Simulation summary

Calculations on CH3NH2* dissociating to CH2NH2* + H* on Al/Cu-terminated θ-CuAl2(101) with harmonic transition-state theory on rev-vdW-DF2 (remark: this method missed its lab check on barriers) yield a decadic logarithm of the forward rate coefficient in s⁻¹ at 200 °C of -3.9, a decadic logarithm of the forward rate coefficient in s⁻¹ at 300 °C of -1.2, a decadic logarithm of the forward rate coefficient in s⁻¹ at 400 °C of 0.8, a log10 of the reverse reaction rate per site in s⁻¹ at unit coverages and 300 °C of 1.6 and a base-10 logarithm of the reactive sticking coefficient at 300 °C of -8.8.
With harmonic transition-state theory on optB88-vdW//rev-vdW-DF2, we obtain for the reaction Ti(N(CH3)2)3(Cp)* → Ti(N(CH3)2)3* + (Cp)* on Si/Ti-terminated C54-TiSi2(131) (axes a < b < c) (remark: the same calculation in rev-vdW-DF2 missed its lab check on barriers; an adsorbate's ring lies on the surface, and has nearly left its metal) a decadic logarithm of the forward rate coefficient in s⁻¹ at 200 °C of 10.6, a decadic logarithm of the forward rate coefficient in s⁻¹ at 300 °C of 10.9 and a decadic logarithm of the forward rate coefficient in s⁻¹ at 400 °C of 11.1.
Calculations on the reaction Rh(C2H4)2(acac)* + O* → Rh(CH3C(O)CHC(CH2)O)(C2H4)2* + OH* on Rh(111) precovered with 7.6 O per nm² (1.57 nm² cell, acac: acetylacetonate) with harmonic transition-state theory on optB88-vdW//rev-vdW-DF2 (remark: the same calculation in rev-vdW-DF2 missed its lab check on clean surfaces' barriers; the layer has a lower arrangement that the search missed; the layer rearranges into a higher form than its reference, and a lower one may exist; the search may have missed a lower arrangement of the layer; may be too fast, as any rise to the separated fragments isn't counted) yield a base-10 logarithm of the per-site forward rate constant in s⁻¹ at 200 °C and unit coverages of -2.4, a base-10 logarithm of the per-site forward rate constant in s⁻¹ at 300 °C and unit coverages of 0.0 and a base-10 logarithm of the per-site forward rate constant in s⁻¹ at 400 °C and unit coverages of 1.7.
Calculations on the reaction Mo(C6H6)(CO)3* → Mo(C6H6)(CO)2* + CO* on Mo(110) precovered with 9.1 CO per nm² (1.75 nm² cell) with harmonic transition-state theory on rev-vdW-DF2 (remark: this method missed its lab check on clean surfaces' barriers; the barrier may be too high, as the path starts above the reactants' lowest state; may be too fast, as any rise to the separated fragments isn't counted) yield a decadic logarithm of the forward rate coefficient in s⁻¹ at 200 °C of -4.8, a decadic logarithm of the forward rate coefficient in s⁻¹ at 300 °C of -1.5 and a decadic logarithm of the forward rate coefficient in s⁻¹ at 400 °C of 0.8.